When Ag<sub>Nb</sub> in zeta-Nb<sub>2</sub>O<sub>5</sub> is calculated with DFT-HSE06 (remark: less sure for a partly filled d or f shell; the host's gap is unsure), the (+1/+5) transition level above the valence band is 1.24 eV, the (+1/+5) transition level below the conduction band is 2.84 eV, the (−3/+1) transition level above the valence band is 1.74 eV, the (−3/+1) transition level below the conduction band is 2.34 eV, the (−4/−3) transition level above the valence band is 2.56 eV and the (−4/−3) transition level below the conduction band is 1.53 eV.
We ran r²SCAN with HSE06 band edges on Cl<sub>i</sub> in Al<sub>8</sub>SbAs<sub>7</sub> (F-43m) (ordered phase of the alloy) (remark: a lower state may be missing) and found that its (−1/+1) transition level above the valence band is 0.70 eV and its (−1/+1) transition level below the conduction band is 0.95 eV.
We ran dielectric-dependent range-separated hybrid r²SCAN on interstitial Ti inside the layer in free-standing monolayer TiS3 (remark: the same atoms are lower as another defect; such values missed their lab check) and found that its (0/+1) donor level above the valence band is 0.79 eV, its (0/+1) donor level below the conduction band is 0.71 eV and its vacuum-aligned ε(+1/0) is -5.23 eV.
We ran DFT-HSE06 on Ti<sub>B</sub> in cubic BAs (M<sub>tot</sub> = 0 μ_B at q = +1, M<sub>tot</sub> = 1 μ_B at q = 0, metastable state at q = +1) and found that its (0/+1) donor level above the valence band is 0.30 eV and its (0/+1) donor level below the conduction band is 1.53 eV.